{"compound": "trigonal KCaCrCl₆", "space_group": "P3̄1c", "method": "r²SCAN+U+rVV10", "quadrupole coupling size (Ca) [MHz]": 1.42, "highest NQR line (Ca) [MHz]": 0.305, "field gradient Vzz (Cr) [×10²¹ V/m²]": -0.138, "field gradient's asymmetry (Cr)": 0.00, "quadrupole coupling size (Cr) [MHz]": 0.501, "highest NQR line (Cr) [MHz]": 0.251}
{"compound": "Fe4Zn", "space_group": "I4/m", "method": "r2SCAN meta-GGA", "site moments (Fe) [μB]": 2.82, "site moments (Zn) [μB]": -0.09}
{"compound": "BaY4Au5", "space_group": "P4/mmm", "method": "r2SCAN meta-GGA", "plasma frequency [eV]": 4.22, "rms Fermi velocity [×10⁵ m/s]": 5.09, "resistivity times mean free path [×10⁻¹⁶ Ω m²]": 15.1, "lowest plasma frequency [eV]": 2.43, "highest plasma frequency [eV]": 4.87, "resistivity times mean free path along best axis [×10⁻¹⁶ Ω m²]": 11.7}
{"compound": "monoclinic Pd₆PtAu", "space_group": "C2/m", "method": "r2SCAN meta-GGA", "log moment slope with log volume": 1.24, "hydrostatic bulk modulus [GPa]": 188}
{"compound": "tetragonal Sc₂CoZn", "space_group": "P4/mmm", "method": "r2SCAN meta-GGA", "magnetic moment [μB per atom]": 0.0}
{"compound": "orthorhombic Rb₂LiYSb₂", "space_group": "Ibam", "method": "r²SCAN+rVV10", "electrons per atom (filled shells, Rb 4p)": 6.0, "band centre from the valence band top (filled shells, Rb 4p) [eV]": -11.93, "electrons per atom (filled shells, Y 4d)": 1.9, "electrons per atom (filled shells, Sb 5s)": 1.6, "band centre from the valence band top (filled shells, Sb 5s) [eV]": -8.05, "electrons per atom (filled shells, Sb 5p)": 4.4}
{"compound": "orthorhombic YNi₂Zn₁₀", "space_group": "Cmcm", "method": "r2SCAN meta-GGA", "field gradient Vzz (Y) [×10²¹ V/m²]": 1.52, "field gradient's asymmetry (Y)": 0.53, "field gradient Vzz (Ni) [×10²¹ V/m²]": -1.21, "field gradient's asymmetry (Ni)": 0.44, "quadrupole coupling size (Ni) [MHz]": 4.74, "highest NQR line (Ni) [MHz]": 2.45}
{"compound": "NaCuF2", "space_group": "R-3m", "method": "r2SCAN meta-GGA", "electron density of states mass [m_e]": 1.3, "effective density of conduction states at 300 K [per cm³]": 3.9e+19, "distance to the next conduction band [eV]": 4.30, "hole mass [m_e]": 3.8, "hole density of states mass [m_e]": 20, "effective density of valence states at 300 K [per cm³]": 2.2e+21}